DFT results

Compound  System  Functional  Remark  ε_∞,⊥  ε_∞ parallel to c
wurtzite AlN doped with B (25% of all cation sites), with the dopants restricted to alternating c-planes  relaxed lattice, Al₃₆B₁₂N₄₈ simulation cell  LDA  the same calculation in r2SCAN+rVV10 missed its lab check  4.71  4.83
w-GaN:(Mg,O) with Mg substituting 4.17% of cations and O substituting 4.17% of anions  fully relaxed Ga₄₆Mg₂N₄₆O₂ supercell, one special quasi-random structure  LDA  the same calculation in r2SCAN+rVV10 missed its lab check  5.57  5.73
wurtzite AlN with Y on 25% of the cation sites, with the dopants filling adjacent basal planes in turn  stress-free, Al36Y12N48 cell  HSE06  the same calculation in r2SCAN+rVV10 missed its lab check; the cell is held, and may deform if free  5.07  4.73
w-ZnO:Mg with Mg at 16.7% of cation sites  fully relaxed Zn₄₀Mg₈O₄₈ supercell, one special quasi-random structure  HSE06  the same calculation in r2SCAN+rVV10 missed its lab check  3.52  3.57
w-AlN:Lu with Lu at 16.7% of cation sites  fully relaxed Al₄₀Lu₈N₄₈ supercell, one special quasi-random structure  r2SCAN+rVV10  this method missed its lab check  4.63  4.81
w-GaN:Sc with Sc at 33.3% of cation sites  (0001) thin film under +3% biaxial strain, one quasirandom Ga₃₂Sc₁₆N₄₈ supercell  r2SCAN+rVV10  this method missed its lab check  5.93  6.07
(Ca, Zr)-codoped w-AlN with Ca on 8.33% and Zr on 8.33% of cation sites  (0001) thin film under -1% biaxial strain, one quasirandom Al₄₀Ca₄Zr₄N₄₈ supercell  r2SCAN+rVV10  this method missed its lab check  4.67  4.90
wurtzite AlN with Hf on 6.25% of the cation sites and compensating vacancies on 2.08% of the cation sites  (0001) film at +2% biaxial strain, one quasi-random Al44Hf3N48 cell  LDA  the same calculation in r2SCAN+rVV10 missed its lab check  4.74  4.96